Task: estimate the ωB97M-V//r2SCAN+rVV10 result for the reaction O-H* + WF6 → O-WF5* + HF on amorphous SiO2 with 4.1 OH per nm² (1.45 nm² cell) (remark: r2SCAN+rVV10 missed its lab check on barriers; one patch of a glass that a learned potential made; the slab has a lower form).
Answer: activation barrier from the adsorbed state 0.64 eV and transition-state energy relative to the separated reactants 0.09 eV

Task: estimate the r2SCAN+rVV10 result for the reaction SiH4(g) → SiH3* + H* (dissociative adsorption) at the two atoms of one dimer (bare Si and bare Si) on otherwise Br-covered Si(001)-2×1 (2.36 nm² cell) (remark: this method missed its lab check on barriers).
Answer: activation energy from the adsorbed state 0.21 eV, transition-state energy relative to the separated reactants -0.34 eV, reverse activation barrier Ea(rev) 2.05 eV and overall energy barrier (largest rise from any state to a later one) 0.21 eV

Task: estimate the rev-vdW-DF2//r2SCAN+rVV10 result for the etch step (*Ge)(*GeF)(*Si)SiF + HF(g) → (*Ge)(*Si)SiF2 + *GeHF (HF breaking the Si-Ge dimer bond) on Si0.5Ge0.5(100)-(2×1), with one F on each dimer atom (at a site where one Si atom starts bonded to F at 1.59, Si at 2.36, Ge at 2.39, Ge at 2.47 Å, 1.22 nm² cell) (remark: r2SCAN+rVV10 missed its lab check on barriers; one random arrangement of the alloy).
Answer: activation energy from the adsorbed state 1.20 eV, transition-state energy relative to the separated reactants 0.81 eV and barrier height for the reverse reaction 2.34 eV